| Formula | Space group | Functional | Formation energy from the elements [eV atom⁻¹] |
|---|---|---|---|
| protactinium cobalt carbide Pa2Co6C | Fm-3m, cubic | DFT (r2SCAN) | -0.13 |